First-principles data

formula  space group  functional  remark  bulk modulus [GPa]  experiment
CdKSbCl6  P312  MACE-MPA-0 (machine-learned potential)  -  13  -
CaZn7O8  P3m1  DFT (PBEsol)  -  133  -
Mn2SrGe2  Fmmm  DFT (PBEsol)  doubtful: it relaxed to a cell whose proportions differ from the given one's by over 8%  75  -
Pt4Sr3BaTe4  C2/m  DFT (PBEsol)  -  67  -
AlYLaMg  F-43m  MACE-MPA-0 (machine-learned potential)  -  50  -
fcc lanthanum metal  -  DFT (PBEsol)  -  28  bulk modulus 23.1 GPa (fcc)
Al4SeS3Cl4  P3m1  PET-MAD-S 1.6+D3(BJ) (machine-learned potential)  -  29  -
Cd2HgSeTe2  Cmc21  DFT (PBEsol)  -  44  -
Cd5Se2STe2  Imm2  SevenNet-l3i5+D3(BJ) (machine-learned potential)  -  46  -
Sr2CaLaNi8  R3m  SevenNet-0 (machine-learned potential)  -  89  -
PdV  P4/nmm  MEAM (force field)  doubtful: it relaxed to a cell whose proportions differ from the given one's by over 8%  192  -
MnLi2Br2Cl2  Pmm2  DFT (r2SCAN)  -  24  -